Simulation summary

transition-state theory on RPBE with PBEsol's prefactor gives a single Cu adatom on Mo(110) with Mn in a quarter of its top layer (remark: not checked against measurements; the added element's arrangement is assumed) a jump rate per path along the easiest diffusion direction at 25 °C of 2.3e+07 s⁻¹, a jump rate per path along the easiest diffusion direction at 100 °C of 2.3e+08 s⁻¹, a jump rate per path along the easiest diffusion direction at 250 °C of 3.1e+09 s⁻¹ and a jump rate per path along the easiest diffusion direction at 400 °C of 1.3e+10 s⁻¹.
transition-state theory on RPBE with r2SCAN+rVV10's prefactor gives a single Ru adatom on Cu(111) with Si in a quarter of its top layer (remark: not checked against measurements; a lower site may have been missed; functionals disagree on its spin; the added element's arrangement is assumed) a jump rate per path along the easiest diffusion direction at 25 °C of 7.7e-11 s⁻¹, a jump rate per path along the easiest diffusion direction at 100 °C of 2.9e-06 s⁻¹, a jump rate per path along the easiest diffusion direction at 250 °C of 0.47 s⁻¹ and a jump rate per path along the easiest diffusion direction at 400 °C of 370 s⁻¹.
transition-state theory on PBEsol with r2SCAN+rVV10's prefactor predicts that a single Mo adatom on W(110) with Pb in a quarter of its top layer (remark: not checked against measurements; the adatom is metastable, as it's lower once it enters or rearranges the surface; the added element's arrangement is assumed) has a jump rate per path along the easiest diffusion direction at 25 °C of 1.4e-18 s⁻¹, a jump rate per path along the easiest diffusion direction at 100 °C of 2.1e-12 s⁻¹, a jump rate per path along the easiest diffusion direction at 250 °C of 2.3e-05 s⁻¹ and a jump rate per path along the easiest diffusion direction at 400 °C of 0.19 s⁻¹.
transition-state theory on RPBE with r2SCAN+rVV10's prefactor gives a single Sb adatom on Ru(0001) (remark: the same calculation in r2SCAN+rVV10 missed its lab check on barriers; only a scale, as the barrier is under 3 kT) a jump rate per path along the easiest diffusion direction at 400 °C of 1.5e+11 s⁻¹.
transition-state theory on r2SCAN+rVV10 with RPBE's prefactor gives a single Cu adatom on Co(0001) with Si in a quarter of its top layer (remark: not checked against measurements; the added element's arrangement is assumed) a jump rate per path along the easiest diffusion direction at 25 °C of 6.1e+09 s⁻¹, a jump rate per path along the easiest diffusion direction at 100 °C of 1.9e+10 s⁻¹ and a jump rate per path along the easiest diffusion direction at 250 °C of 6.8e+10 s⁻¹.